Relaxed structures from a DFT study of Sn at the coincidence interface of Rh(111) with Si-terminated 3C-SiC(111)

They can include metastable forms and reference structures, such as a clean host or a free molecule. Learned potentials proposed many of the starting structures, and made any amorphous part.

A slab (C36Rh84Si36Sn, net moment 1.6 μB), relaxed in r2SCAN with the first 30 atoms held:
157
Lattice="8.0618 4.6545 0 -8.0618 4.6545 0 0 0 36.14" pbc="T T F"
Si -5.377 3.107 14.035
Si -0.003 3.106 14.035
Si 5.372 3.107 14.035
Si -2.696 4.651 14.035
Si 2.679 4.651 14.035
Si 8.054 4.651 14.035
Si -5.374 6.2 14.035
Si 0 6.201 14.035
Si 5.375 6.201 14.035
C -4.483 4.653 14.525
C 0.892 4.653 14.525
C 6.267 4.653 14.525
C 0.892 1.55 14.658
C -1.795 3.102 14.677
C 3.579 3.101 14.677
C -1.795 6.204 14.658
C 3.579 6.204 14.658
C 0.892 7.756 14.677
Rh -3.145 2.312 16.517
Rh -0.436 2.327 16.517
Rh 2.23 2.311 16.517
Rh -7.179 4.664 16.517
Rh -1.804 4.665 16.517
Rh 3.57 4.665 16.517
Rh -3.123 6.982 16.517
Rh -0.457 6.966 16.517
Rh 2.251 6.982 16.517
Rh -4.483 4.653 16.585
Rh 0.892 4.653 16.585
Rh 6.267 4.653 16.585
Sn 3.579 3.101 4.434
Si 2.711 1.597 6.494
Si -0.005 3.101 6.487
Si 5.316 3.101 6.494
Si 2.711 4.606 6.493
Si -2.689 4.651 6.487
Si 8.059 4.653 6.488
Si -0.004 6.205 6.488
Si 5.371 6.206 6.487
Si 2.683 7.755 6.488
C 0.902 1.553 7.072
C -1.795 3.101 7.087
C 0.902 4.65 7.067
C 6.259 4.646 7.067
C -4.485 4.662 7.067
C -1.802 6.211 7.072
C 3.577 6.194 7.072
C 0.892 7.756 7.087
C 3.579 3.101 7.248
Si 0.895 1.551 8.99
Si -1.795 3.101 8.994
Si -4.482 4.656 8.986
Si 0.895 4.651 8.986
Si 6.264 4.651 8.986
Si -1.798 6.206 8.99
Si 3.579 6.2 8.99
Si 0.892 7.756 8.995
Si 3.579 3.101 9.081
C -0.9 1.546 9.599
C -3.59 3.103 9.599
C 1.775 3.104 9.63
C -6.271 4.654 9.603
C -0.896 4.654 9.599
C 4.484 4.663 9.63
C -3.582 6.192 9.63
C 1.787 6.201 9.603
C -0.902 7.758 9.603
Si -0.9 1.547 11.507
Si -3.589 3.103 11.507
Si 1.778 3.103 11.522
Si -6.271 4.653 11.508
Si -0.896 4.653 11.507
Si 4.482 4.66 11.522
Si -3.584 6.195 11.522
Si 1.787 6.201 11.508
Si -0.901 7.758 11.508
C -2.693 1.564 12.124
C 2.678 1.559 12.123
C -0.015 3.092 12.124
C -2.677 4.647 12.124
C -8.054 4.652 12.118
C 2.694 4.652 12.123
C -0.008 6.214 12.118
C -2.696 7.746 12.123
C 2.677 7.747 12.118
Rh 0.89 1.548 18.67
Rh -1.8 1.562 18.736
Rh -5.837 3.867 18.736
Rh -3.127 3.872 18.736
Rh -0.462 3.867 18.735
Rh 2.248 3.872 18.736
Rh 4.912 3.867 18.735
Rh -4.488 6.217 18.736
Rh -1.797 6.203 18.67
Rh 0.887 6.217 18.736
Rh 3.577 6.203 18.67
Rh -0.44 8.526 18.736
Rh -0.454 0.773 20.903
Rh -4.485 3.098 20.903
Rh -1.798 3.1 20.933
Rh 0.889 3.098 20.903
Rh 3.577 3.1 20.933
Rh -5.831 5.427 20.904
Rh -3.141 5.427 20.903
Rh -0.456 5.427 20.903
Rh 2.233 5.427 20.903
Rh 4.918 5.427 20.903
Rh -1.798 7.752 20.903
Rh 0.89 7.754 20.933
Rh -3.145 2.324 23.106
Rh -0.455 2.321 23.107
Rh 2.23 2.324 23.107
Rh -7.172 4.652 23.107
Rh -4.486 4.65 23.11
Rh -1.797 4.652 23.107
Rh 0.888 4.65 23.11
Rh 3.577 4.652 23.107
Rh 6.263 4.65 23.11
Rh -3.142 6.975 23.107
Rh -0.457 6.978 23.107
Rh 2.233 6.975 23.107
Rh -1.8 1.546 25.314
Rh 0.887 1.547 25.309
Rh -5.831 3.875 25.314
Rh -3.145 3.874 25.314
Rh -0.456 3.874 25.314
Rh 2.23 3.874 25.314
Rh 4.918 3.875 25.314
Rh -4.487 6.2 25.314
Rh -1.8 6.201 25.309
Rh 0.888 6.2 25.314
Rh 3.575 6.201 25.309
Rh -0.457 8.528 25.314
Rh -0.455 0.772 27.491
Rh -4.487 3.098 27.492
Rh -1.799 3.099 27.493
Rh 0.887 3.098 27.492
Rh 3.575 3.098 27.493
Rh -5.831 5.427 27.492
Rh -3.142 5.426 27.491
Rh -0.456 5.426 27.492
Rh 2.233 5.426 27.491
Rh 4.918 5.426 27.492
Rh -1.8 7.752 27.492
Rh 0.888 7.753 27.493
Rh -3.147 2.32 29.645
Rh -0.457 2.321 29.645
Rh 2.228 2.32 29.645
Rh -7.177 4.65 29.645
Rh -4.489 4.649 29.645
Rh -1.803 4.65 29.645
Rh 0.885 4.649 29.645
Rh 3.572 4.65 29.645
Rh 6.26 4.649 29.645
Rh -3.144 6.975 29.645
Rh -0.459 6.975 29.645
Rh 2.23 6.975 29.645

A slab (C36Rh84Si36Sn, net moment 0.6 μB), relaxed in r2SCAN with the first 30 atoms held:
157
Lattice="8.0618 4.6545 0 -8.0618 4.6545 0 0 0 36.14" pbc="T T F"
Si -5.377 3.107 14.035
Si -0.003 3.106 14.035
Si 5.372 3.107 14.035
Si -2.696 4.651 14.035
Si 2.679 4.651 14.035
Si 8.054 4.651 14.035
Si -5.374 6.2 14.035
Si 0 6.201 14.035
Si 5.375 6.201 14.035
C -4.483 4.653 14.525
C 0.892 4.653 14.525
C 6.267 4.653 14.525
C 0.892 1.55 14.658
C -1.795 3.102 14.677
C 3.579 3.101 14.677
C -1.795 6.204 14.658
C 3.579 6.204 14.658
C 0.892 7.756 14.677
Rh -3.145 2.312 16.517
Rh -0.436 2.327 16.517
Rh 2.23 2.311 16.517
Rh -7.179 4.664 16.517
Rh -1.804 4.665 16.517
Rh 3.57 4.665 16.517
Rh -3.123 6.982 16.517
Rh -0.457 6.966 16.517
Rh 2.251 6.982 16.517
Rh -4.483 4.653 16.585
Rh 0.892 4.653 16.585
Rh 6.267 4.653 16.585
Sn -6.275 4.653 4.37
Si -5.407 3.149 6.445
Si -8.006 4.653 6.447
Si -5.407 6.156 6.445
Si 5.371 3.101 6.469
Si 2.68 4.653 6.463
Si 5.371 6.205 6.469
Si 0.006 3.085 6.572
Si -2.71 4.653 6.57
Si 0.006 6.221 6.572
C 3.569 3.084 7.037
C 6.29 4.653 7.035
C 3.569 6.221 7.036
C -1.797 3.098 7.089
C -4.475 4.653 7.146
C 0.894 4.653 7.09
C -1.796 6.207 7.088
C 0.889 1.556 7.152
C 0.889 7.749 7.152
Si 0.891 1.553 9.025
Si -1.798 3.097 9.011
Si 3.575 3.095 8.967
Si -4.479 4.653 9.02
Si 0.897 4.653 9.006
Si 6.275 4.653 8.964
Si -1.798 6.209 9.01
Si 3.575 6.21 8.966
Si 0.891 7.752 9.026
C -0.905 1.543 9.614
C -3.589 3.097 9.613
C 1.793 3.106 9.615
C -6.271 4.653 9.628
C -0.897 4.653 9.609
C 4.478 4.653 9.57
C -3.589 6.208 9.613
C 1.793 6.199 9.615
C -0.906 7.762 9.614
Si -0.904 1.544 11.514
Si -3.589 3.099 11.514
Si 1.791 3.105 11.514
Si -6.271 4.653 11.521
Si -0.897 4.653 11.515
Si 4.478 4.653 11.493
Si -3.589 6.207 11.514
Si 1.792 6.2 11.514
Si -0.905 7.761 11.514
C 2.679 1.561 12.125
C -0.01 3.091 12.119
C 5.362 3.096 12.12
C -8.055 4.652 12.124
C -2.681 4.652 12.119
C 2.699 4.652 12.12
C -0.008 6.215 12.119
C 5.364 6.211 12.12
C 2.678 7.745 12.125
Rh 0.89 1.549 18.67
Rh -1.8 1.562 18.736
Rh -5.837 3.867 18.735
Rh -3.127 3.872 18.736
Rh -0.462 3.867 18.735
Rh 2.248 3.872 18.736
Rh 4.912 3.867 18.735
Rh -4.487 6.217 18.736
Rh -1.797 6.203 18.67
Rh 0.887 6.217 18.736
Rh 3.578 6.203 18.67
Rh -0.439 8.526 18.736
Rh -0.454 0.773 20.903
Rh -4.485 3.098 20.903
Rh -1.797 3.1 20.933
Rh 0.889 3.098 20.903
Rh 3.577 3.1 20.933
Rh -5.831 5.427 20.903
Rh -3.141 5.428 20.903
Rh -0.456 5.427 20.903
Rh 2.234 5.428 20.903
Rh 4.918 5.427 20.903
Rh -1.798 7.752 20.903
Rh 0.89 7.754 20.933
Rh -3.144 2.324 23.106
Rh -0.454 2.321 23.107
Rh 2.231 2.324 23.106
Rh -7.171 4.652 23.107
Rh -4.485 4.651 23.11
Rh -1.797 4.652 23.107
Rh 0.889 4.651 23.11
Rh 3.578 4.652 23.107
Rh 6.264 4.651 23.11
Rh -3.141 6.976 23.107
Rh -0.457 6.979 23.107
Rh 2.233 6.976 23.107
Rh -1.799 1.546 25.314
Rh 0.888 1.547 25.308
Rh -5.83 3.875 25.314
Rh -3.144 3.874 25.314
Rh -0.456 3.875 25.314
Rh 2.231 3.874 25.314
Rh 4.919 3.875 25.314
Rh -4.486 6.201 25.314
Rh -1.799 6.202 25.308
Rh 0.888 6.201 25.314
Rh 3.575 6.202 25.308
Rh -0.457 8.529 25.314
Rh -0.454 0.772 27.491
Rh -4.486 3.098 27.492
Rh -1.798 3.099 27.493
Rh 0.888 3.098 27.492
Rh 3.576 3.099 27.493
Rh -5.83 5.427 27.492
Rh -3.141 5.427 27.491
Rh -0.455 5.427 27.492
Rh 2.234 5.427 27.491
Rh 4.919 5.427 27.492
Rh -1.799 7.753 27.492
Rh 0.889 7.753 27.493
Rh -3.146 2.321 29.645
Rh -0.456 2.321 29.645
Rh 2.229 2.321 29.645
Rh -4.488 4.649 29.645
Rh 0.886 4.649 29.645
Rh 6.261 4.649 29.645
Rh -7.176 4.65 29.645
Rh -1.802 4.65 29.645
Rh 3.573 4.65 29.645
Rh -3.143 6.976 29.645
Rh -0.459 6.975 29.645
Rh 2.231 6.976 29.645

A slab (C36Rh83Si36Sn, net moment 6 μB), relaxed in r2SCAN with the first 30 atoms held:
156
Lattice="8.0618 4.6545 0 -8.0618 4.6545 0 0 0 36.14" pbc="T T F"
Si -5.377 3.107 14.035
Si -0.003 3.106 14.035
Si 5.372 3.107 14.035
Si -2.696 4.651 14.035
Si 2.679 4.651 14.035
Si 8.054 4.651 14.035
Si -5.374 6.2 14.035
Si 0 6.201 14.035
Si 5.375 6.201 14.035
C -4.483 4.653 14.525
C 0.892 4.653 14.525
C 6.267 4.653 14.525
C 0.892 1.55 14.658
C -1.795 3.102 14.677
C 3.579 3.101 14.677
C -1.795 6.204 14.658
C 3.579 6.204 14.658
C 0.892 7.756 14.677
Rh -3.145 2.312 16.517
Rh -0.436 2.327 16.517
Rh 2.23 2.311 16.517
Rh -7.179 4.664 16.517
Rh -1.804 4.665 16.517
Rh 3.57 4.665 16.517
Rh -3.123 6.982 16.517
Rh -0.457 6.966 16.517
Rh 2.251 6.982 16.517
Rh -4.483 4.653 16.585
Rh 0.892 4.653 16.585
Rh 6.267 4.653 16.585
Si 2.683 1.55 6.496
Si -0.004 3.1 6.496
Si 5.371 3.1 6.496
Si -2.69 4.652 6.496
Si 2.685 4.652 6.496
Si 8.059 4.652 6.496
Si -0.004 6.205 6.496
Si 5.371 6.205 6.496
Si 2.683 7.755 6.496
C 0.892 1.549 7.093
C -1.795 3.101 7.094
C 3.58 3.101 7.094
C -4.482 4.653 7.089
C 0.892 4.652 7.089
C 6.267 4.653 7.089
C -1.795 6.204 7.093
C 3.58 6.204 7.093
C 0.892 7.755 7.094
Si 0.892 1.55 9.001
Si -1.795 3.101 9.002
Si 3.58 3.101 9.002
Si -4.482 4.653 8.996
Si 0.892 4.652 8.996
Si 6.267 4.653 8.996
Si -1.795 6.204 9.001
Si 3.579 6.204 9.001
Si 0.892 7.755 9.001
C -0.9 1.547 9.61
C -3.588 3.103 9.61
C 1.786 3.103 9.61
C -6.271 4.653 9.61
C -0.896 4.653 9.61
C 4.478 4.653 9.61
C -3.588 6.201 9.61
C 1.787 6.201 9.61
C -0.901 7.758 9.61
Si -0.9 1.547 11.513
Si -3.588 3.103 11.512
Si 1.787 3.103 11.513
Si -6.271 4.653 11.512
Si -0.896 4.653 11.513
Si 4.478 4.653 11.513
Si -3.588 6.202 11.513
Si 1.787 6.202 11.513
Si -0.901 7.758 11.512
C -2.695 1.56 12.121
C 2.679 1.56 12.121
C -0.01 3.092 12.121
C -8.054 4.652 12.121
C -2.679 4.652 12.121
C 2.695 4.652 12.121
C -0.008 6.214 12.121
C -2.697 7.746 12.121
C 2.677 7.746 12.121
Rh 0.889 1.549 18.67
Rh -1.802 1.563 18.736
Rh -5.838 3.867 18.736
Rh -3.127 3.871 18.738
Rh -0.464 3.867 18.735
Rh 2.246 3.873 18.738
Rh 4.912 3.867 18.735
Rh -4.489 6.217 18.736
Rh -1.798 6.203 18.67
Rh 0.886 6.216 18.736
Rh 3.576 6.203 18.67
Rh -0.442 8.526 18.738
Rh -0.455 0.772 20.9
Rh -4.485 3.098 20.9
Rh -1.797 3.099 20.938
Rh 0.889 3.098 20.9
Rh 3.575 3.1 20.93
Rh -5.831 5.427 20.907
Rh -3.141 5.427 20.899
Rh -0.457 5.427 20.904
Rh 2.233 5.429 20.907
Rh 4.917 5.426 20.904
Rh -1.801 7.751 20.908
Rh 0.888 7.754 20.93
Rh -3.149 2.324 23.109
Rh -0.464 2.325 23.097
Rh 2.228 2.323 23.108
Rh 0.886 4.647 23.113
Rh 3.577 4.648 23.11
Rh -7.173 4.652 23.108
Rh -4.487 4.651 23.111
Rh -1.8 4.655 23.11
Rh 6.264 4.653 23.113
Rh -3.135 6.98 23.095
Rh -0.455 6.979 23.11
Rh 2.231 6.965 23.096
Rh -1.807 1.548 25.32
Rh 0.866 1.559 25.286
Rh -5.832 3.852 25.291
Rh -3.15 3.876 25.322
Rh -0.462 3.879 25.319
Rh 2.229 3.87 25.322
Rh 4.921 3.878 25.32
Rh -4.469 6.212 25.29
Rh -1.796 6.204 25.313
Rh 0.885 6.195 25.32
Rh 3.575 6.195 25.313
Rh -0.455 8.53 25.323
Rh -0.483 0.77 27.512
Rh -4.474 3.075 27.512
Rh -1.801 3.099 27.502
Rh 0.873 3.122 27.512
Rh 3.585 3.122 27.512
Sn -5.832 5.425 27.549
Rh -3.117 5.424 27.51
Rh -0.458 5.426 27.502
Rh 2.231 5.426 27.501
Rh 4.917 5.426 27.503
Rh 0.871 7.73 27.513
Rh -1.802 7.752 27.501
Rh -3.142 2.313 29.661
Rh -0.454 2.318 29.663
Rh 2.227 2.351 29.725
Rh -7.206 4.634 29.726
Rh -4.464 4.634 29.724
Rh -1.795 4.65 29.661
Rh 6.25 4.647 29.661
Rh 0.881 4.658 29.661
Rh 3.574 4.657 29.661
Rh -3.152 6.972 29.663
Rh -0.467 6.968 29.662
Rh 2.229 6.982 29.663

A slab (C36Rh84Si36Sn, net moment 3.3 μB), relaxed in r2SCAN with the first 30 atoms held:
157
Lattice="8.0618 4.6545 0 -8.0618 4.6545 0 0 0 36.14" pbc="T T F"
Si -5.377 3.107 14.035
Si -0.003 3.106 14.035
Si 5.372 3.107 14.035
Si -2.696 4.651 14.035
Si 2.679 4.651 14.035
Si 8.054 4.651 14.035
Si -5.374 6.2 14.035
Si 0 6.201 14.035
Si 5.375 6.201 14.035
C -4.483 4.653 14.525
C 0.892 4.653 14.525
C 6.267 4.653 14.525
C 0.892 1.55 14.658
C -1.795 3.102 14.677
C 3.579 3.101 14.677
C -1.795 6.204 14.658
C 3.579 6.204 14.658
C 0.892 7.756 14.677
Rh -3.145 2.312 16.517
Rh -0.436 2.327 16.517
Rh 2.23 2.311 16.517
Rh -7.179 4.664 16.517
Rh -1.804 4.665 16.517
Rh 3.57 4.665 16.517
Rh -3.123 6.982 16.517
Rh -0.457 6.966 16.517
Rh 2.251 6.982 16.517
Rh -4.483 4.653 16.585
Rh 0.892 4.653 16.585
Rh 6.267 4.653 16.585
Sn 3.579 3.102 4.444
Si 2.704 1.587 6.494
Si -0.003 3.101 6.482
Si 5.328 3.101 6.494
Si 2.705 4.616 6.495
Si -2.691 4.653 6.482
Si -0.003 6.206 6.487
Si 5.37 6.204 6.482
Si 2.682 7.755 6.487
Si -0.002 9.306 6.487
C 0.9 1.552 7.075
C -1.795 3.101 7.083
C 6.261 4.647 7.071
C -4.485 4.66 7.071
C 0.9 4.651 7.071
C -1.801 6.21 7.075
C 3.577 6.197 7.074
C 0.892 7.756 7.089
C 3.579 3.101 7.226
Si 0.894 1.551 8.992
Si -1.795 3.101 8.991
Si -4.483 4.655 8.987
Si 0.894 4.652 8.987
Si 6.265 4.651 8.987
Si -1.797 6.206 8.992
Si 3.579 6.201 8.992
Si 0.892 7.756 8.997
Si 3.579 3.101 9.072
C -0.9 1.546 9.598
C -3.589 3.103 9.598
C 1.777 3.104 9.626
C -6.271 4.654 9.604
C -0.896 4.654 9.598
C 4.483 4.661 9.626
C -3.583 6.193 9.626
C 1.787 6.201 9.604
C -0.902 7.758 9.604
Si -0.9 1.547 11.507
Si -3.589 3.103 11.507
Si 1.78 3.103 11.521
Si -6.271 4.653 11.509
Si -0.897 4.653 11.507
Si 4.481 4.659 11.521
Si -3.584 6.196 11.521
Si 1.787 6.201 11.509
Si -0.901 7.758 11.509
C -2.694 1.564 12.122
C 2.678 1.559 12.122
C -0.014 3.092 12.122
C -2.678 4.648 12.122
C -8.054 4.652 12.117
C 2.694 4.652 12.122
C -0.009 6.214 12.118
C -2.697 7.746 12.122
C 2.677 7.747 12.117
Rh 0.89 1.548 18.67
Rh -1.8 1.562 18.736
Rh -5.837 3.867 18.736
Rh -3.127 3.872 18.736
Rh -0.462 3.867 18.736
Rh 2.248 3.872 18.736
Rh 4.912 3.867 18.736
Rh -4.488 6.217 18.736
Rh -1.797 6.203 18.67
Rh 0.887 6.217 18.737
Rh 3.577 6.203 18.67
Rh -0.44 8.526 18.737
Rh -0.454 0.773 20.903
Rh -4.485 3.098 20.904
Rh -1.798 3.1 20.933
Rh 0.889 3.098 20.904
Rh 3.577 3.1 20.933
Rh -5.831 5.427 20.904
Rh -3.141 5.427 20.903
Rh -0.456 5.427 20.904
Rh 2.233 5.427 20.903
Rh 4.918 5.427 20.904
Rh -1.798 7.752 20.904
Rh 0.89 7.754 20.934
Rh -3.144 2.324 23.107
Rh -0.454 2.321 23.108
Rh 2.23 2.324 23.107
Rh -7.171 4.652 23.108
Rh -4.486 4.651 23.11
Rh -1.797 4.652 23.108
Rh 0.889 4.65 23.11
Rh 3.578 4.652 23.108
Rh 6.263 4.65 23.11
Rh -3.142 6.976 23.108
Rh -0.457 6.978 23.107
Rh 2.233 6.976 23.108
Rh -1.799 1.546 25.315
Rh 0.888 1.547 25.31
Rh -5.83 3.875 25.315
Rh -3.144 3.874 25.315
Rh -0.456 3.875 25.315
Rh 2.23 3.874 25.315
Rh 4.919 3.875 25.315
Rh -4.487 6.2 25.315
Rh -1.799 6.201 25.31
Rh 0.888 6.2 25.315
Rh 3.575 6.201 25.31
Rh -0.457 8.528 25.316
Rh -0.454 0.772 27.492
Rh -4.486 3.098 27.493
Rh -1.799 3.099 27.493
Rh 0.888 3.098 27.492
Rh 3.576 3.099 27.493
Rh -5.83 5.427 27.492
Rh -3.141 5.426 27.492
Rh -0.456 5.427 27.492
Rh 2.233 5.426 27.492
Rh 4.919 5.427 27.492
Rh -1.799 7.752 27.493
Rh 0.888 7.753 27.493
Rh -3.146 2.32 29.645
Rh -0.457 2.321 29.645
Rh 2.228 2.32 29.645
Rh -4.489 4.649 29.645
Rh -1.802 4.65 29.645
Rh 0.886 4.649 29.645
Rh 6.26 4.649 29.645
Rh -7.177 4.65 29.645
Rh 3.572 4.65 29.645
Rh -3.144 6.975 29.645
Rh -0.459 6.975 29.645
Rh 2.231 6.975 29.645
